Computed values

V$_4$H$_7$ (P$\bar{4}$3m) / r2SCAN / magnetic moment 0.00 μB/atom
TaMnB (Cmcm) / r2SCAN / magnetic moment 0.00 μB/atom
La$_2$AuIn (P4/mmm) / r2SCAN / magnetic moment 0.00 μB/atom
Ag$_2$MgO$_4$ (P2/m) / r2SCAN+rVV10 / magnetic moment 0.00 μB/atom
MnCN$_2$ (Pnma) / r2SCAN+rVV10 / magnetic moment 0.00 μB/atom
VCrB$_2$ (Amm2) / r2SCAN / magnetic moment 0.00 μB/atom
Na3BSe3 (P63/m) / r2SCAN / magnetic moment 0.00 μB/atom
LaPuSn (I4/mmm) / PBE / magnetic moment 2.10 μB/atom